formula; symmetry; theory; remark; E_f [eV per atom]
C4Nb5Mo3; Cm; BEEF-vdW; -; -0.39
Au2InGaS4; I-4; DFT-PBEsol; -; -0.34
Mg3AuAg2; P4/mmm; DFT-HSE06; -; -0.35
Al2InGa; P4/mmm; r2SCAN+rVV10; -; 0.15
SrAs2; P21/m; PET-OMat-S (machine-learned potential); -; -0.76
BaCdBiBr; R-3m; DFT-r2SCAN; -; -1.31
YZrSn4; F-43m; DFT (LDA); -; 0.03
TiRuRhMg; F-43m; DFT-PBEsol; -; -0.51
PtNi5Sn2; I4/mmm; DFT-r2SCAN; -; -0.18
stannite Cu2HgSiTe4; I-42m; revTPSS; doubtful: it includes the strain energy of another functional's geometry; -0.02
P3O4Br; P4/mmm; PBEsol+D3; -; -0.93
Sc3ZrSb2; P-4m2; DFT (LDA); -; -0.85